DFT results

compound & symmetry & method & bulk modulus B [GPa] \\
\hline
La3Sn4Ge2 & C2/m & PBEsol & 62 \\
Ti$_2$GaC & R3m, rhombohedral & PBEsol & 149 \\